DFT results

r2SCAN+rVV10 gives CsLiZnO2 in I-4m2 a net magnetic moment of 0.0 μB per atom.
r2SCAN meta-GGA gives LaAuO3 in Pbcm a density of 8.44 g/cm³, an energy above competing phases of -58 meV/atom and a cohesive energy of 5.24 eV/atom.
r2SCAN+rVV10 gives MgCdZn2Te4 in I-4 a calculated least direct gap of 1.91 eV.
r2SCAN meta-GGA predicts that Ti5In2Sb in I4/mcm (wavelength: 633, thickness: 10) has a least plasma energy over polarisations of 1.36 eV, a ratio of the second-greatest to the greatest of the three principal plasma energies of 0.61, a reflectance at 633 nm of 53 %, a plasmonic quality −ε1/ε2 at 633 nm of 0.00, a lightness L* of 76 and a redness a* of 2.
phonons alone in r2SCAN, at 300 K predicts that Y5SiSe4 in I4/m has a mean free path of electrons at 300 K in r2SCAN, with any correction for spin-orbit coupling of 7.3 nm and a phonon-limited resistivity at 300 K in r2SCAN, with any correction for spin-orbit coupling of 23.70 μΩ cm.
r2SCAN+rVV10 gives Cu2HgSiTe4 (001) in I-42m an ionization potential of 4.8 eV.
r2SCAN meta-GGA predicts that inverse perovskite Sr3SnO has a bulk modulus of 49 GPa.
r2SCAN meta-GGA gives Cr3Si-type Mo3Al (221) a work function of 4.1 eV.